Simulation summary

ordered Ga0.5Al0.5N [Pmc21], (010) surface by r2SCAN => ionization potential (semilocal DFT) 6.22 eV, E_vac − E_CBM (semilocal DFT) 2.66 eV
CaYAlO4 [I4mm], (110) surface by r²SCAN+rVV10 => ionization potential (semilocal DFT) 6.63 eV, E_vac − E_CBM (semilocal DFT) 2.59 eV
KAlTe2 [C2/c], (11-2) surface by r²SCAN+rVV10 (remark: about 0.6 eV more on a face of like energy; a learned potential puts a cut that couldn't be used 0.11 J/m² lower) => ionization potential (semilocal DFT) 4.28 eV, E_vac − E_CBM (semilocal DFT) 1.79 eV
gold scandium oxide AuSc3O6 [P-1], (001) surface by r2SCAN => ionization potential (semilocal DFT) 7.04 eV, E_vac − E_CBM (semilocal DFT) 4.76 eV
scandium indium sulfide Sc3InS6 [I41/amd], (001) surface by r²SCAN+rVV10 => ionization potential (semilocal DFT) 6.20 eV, E_vac − E_CBM (semilocal DFT) 4.95 eV
ordered Mg0.5Zn0.5S [Pna21], (010) surface, against: water by r²SCAN+rVV10 => ionization potential (semilocal DFT) 6.59 eV, E_vac − E_CBM (semilocal DFT) 3.10 eV
Bi2OSe2 [R-3m], (0001) surface by r²SCAN+rVV10 => ionization potential (semilocal DFT) 5.32 eV, E_vac − E_CBM (semilocal DFT) 5.10 eV
monoclinic GaTe [C2/m], (20-1) surface by r²SCAN+rVV10 => ionization potential (semilocal DFT) 4.92 eV, E_vac − E_CBM (semilocal DFT) 3.62 eV [lab value: GaTe (C2/m): ionisation energy 4.95 eV]
Li2HgSiO4 [Pmn21], (010) surface by r²SCAN+rVV10 => ionization potential (semilocal DFT) 6.03 eV, E_vac − E_CBM (semilocal DFT) 4.10 eV
lithium niobium oxide Li6Nb2O7 [C2/c], (201) surface by r2SCAN (remark: about 0.7 eV more on a face of like energy) => ionization potential (semilocal DFT) 2.56 eV, E_vac − E_CBM (semilocal DFT) 2.17 eV
strontium nickel molybdenum oxide Sr2NiMoO6 [I4/m], (001) surface by r²SCAN+U+rVV10 (remark: from the mean of two faces 1.9 eV apart) => ionization potential (semilocal DFT) 5.39 eV, E_vac − E_CBM (semilocal DFT) 2.85 eV
silver indium tin selenide AgInSnSe4 [I-4], (100) surface by r²SCAN+rVV10 (remark: about 0.5 eV less on a face of like energy) => ionization potential (semilocal DFT) 6.57 eV
cesium bismuth mercury telluride CsBiHgTe3 [Cmcm], (100) surface, atoms: as cut, against: water by r²SCAN+rVV10 => ionization potential (semilocal DFT) 5.11 eV, E_vac − E_CBM (semilocal DFT) 4.34 eV
Ca4N2S [Pnma], (010) surface by r²SCAN+rVV10 => ionization potential (semilocal DFT) 2.86 eV, E_vac − E_CBM (semilocal DFT) 0.45 eV
MgHg3S4 [P-43m], (110) surface by r²SCAN+rVV10 => ionization potential (semilocal DFT) 6.12 eV, E_vac − E_CBM (semilocal DFT) 5.35 eV
calcium lead telluride CaPbTe2 [R-3m], (10-14) surface, against: Si by r²SCAN+rVV10 => ionization potential (semilocal DFT) 4.53 eV, E_vac − E_CBM (semilocal DFT) 2.66 eV
calcium tin telluride CaSn4Te5 [R-3m], (10-110) surface, against: InP by r²SCAN+rVV10 => ionization potential (semilocal DFT) 3.89 eV, E_vac − E_CBM (semilocal DFT) 3.45 eV
Sc2GeO5 [C2/c], (10-1) surface by r²SCAN+rVV10 => ionization potential (semilocal DFT) 7.97 eV, E_vac − E_CBM (semilocal DFT) 2.95 eV
SnGeO4 [Cmmm], (010) surface, atoms: as cut by r²SCAN+rVV10 => ionization potential (semilocal DFT) 7.80 eV, E_vac − E_CBM (semilocal DFT) 5.95 eV
AlSb [F-43m], (110) surface by r²SCAN+rVV10 => ionization potential (semilocal DFT) 5.02 eV, E_vac − E_CBM (semilocal DFT) 3.63 eV [lab value: ionisation energy 5.15 eV (single crystal, (110) face, photoelectric threshold), electron affinity 3.6 eV (single crystal, (110) face, 300 K)]
Zr3SiO8 [I-42m], (112) surface, against: GaAs by r2SCAN (remark: from the mean of two faces 1.0 eV apart) => ionization potential (semilocal DFT) 7.88 eV, E_vac − E_CBM (semilocal DFT) 3.34 eV
Rb2MgZnF6 [Fm-3m], (100) surface by r2SCAN (remark: from the mean of two faces 2.0 eV apart) => ionization potential (semilocal DFT) 7.19 eV, E_vac − E_CBM (semilocal DFT) 0.60 eV
beta-GaO(OH), (100) surface by r²SCAN+rVV10 => ionization potential (semilocal DFT) 7.50 eV, E_vac − E_CBM (semilocal DFT) 3.33 eV
copper manganese gallium sulfide CuMnGaS3 [C2221], (101) surface, against: InP by r²SCAN+rVV10 => ionization potential (semilocal DFT) 5.64 eV, E_vac − E_CBM (semilocal DFT) 3.94 eV
TeO2 [P212121], (011) surface, against: SiC by r2SCAN => ionization potential (semilocal DFT) 6.37 eV, E_vac − E_CBM (semilocal DFT) 2.85 eV
strontium zinc oxide SrZnO2 [Pnma], (001) surface by r²SCAN+rVV10 => ionization potential (semilocal DFT) 5.69 eV, E_vac − E_CBM (semilocal DFT) 2.92 eV
Cs2SbF5 [Cmcm], (101) surface by r²SCAN+rVV10 => ionization potential (semilocal DFT) 5.71 eV, E_vac − E_CBM (semilocal DFT) 0.28 eV
scandium titanium oxide Sc2Ti2O7 [Fd-3m], (110) surface by r²SCAN+rVV10 (remark: a learned potential puts a cut that couldn't be used 0.69 J/m² lower; the crystal distorts in a learned potential) => ionization potential (semilocal DFT) 5.34 eV, E_vac − E_CBM (semilocal DFT) 2.55 eV
strontium indium oxide SrIn2O4 [Pnma], (001) surface by r2SCAN => ionization potential (semilocal DFT) 6.02 eV, E_vac − E_CBM (semilocal DFT) 3.43 eV
ZnIn2SnO6 [Ibca], (111) surface by r²SCAN+rVV10 => ionization potential (semilocal DFT) 6.82 eV, E_vac − E_CBM (semilocal DFT) 5.32 eV
MgGa2SiN4 [Pmn21], (110) surface, against: InP by r²SCAN+rVV10 (remark: about 0.6 eV more on a face of like energy) => ionization potential (semilocal DFT) 5.55 eV, E_vac − E_CBM (semilocal DFT) 2.13 eV
tin selenide SnSe2 [I-42d], (110) surface, atoms: as cut by r²SCAN+rVV10 => ionization potential (semilocal DFT) 6.08 eV, E_vac − E_CBM (semilocal DFT) 4.58 eV [lab value: SnSe2 (P-3m1): electron affinity 5.18 eV (n-type)]